With r²SCAN, we obtain for a single Cl atom inserted into amorphous Ta₇₅Si₂₅ (single cell, most stable site, Ta neighbors at 2.35, 2.38, 2.38, 2.40, 2.47, 2.48 Å) (remark: a most stable site has a host atom moved to another place, and a lower one may have been missed; a learned potential made the glass) a vibrational frequency ν_min of Cl (lowest of 3 modes, fixed host) of 237 cm⁻¹, a middle of the three Cl normal-mode frequencies in a rigid host of 357 cm⁻¹ and a highest of the three normal-mode frequencies of chlorine in a rigid host of 392 cm⁻¹.
With rev-vdW-DF2, we obtain for subsurface Cl_i beneath Co/Si-terminated CoSi₂(110) (1.2 × 10¹⁴ Cl atoms/cm², most stable position down to a depth of 2.15 Å) (remark: metastable, as a structure with a displaced host atom lies over 1 eV lower) a vibrational wavenumber of Cl in the frozen host (lowest of its three modes) of 221 cm⁻¹, a second lowest of the three Cl normal-mode frequencies in a rigid host of 299 cm⁻¹ and a highest of the three Cl normal-mode frequencies in a rigid host of 394 cm⁻¹.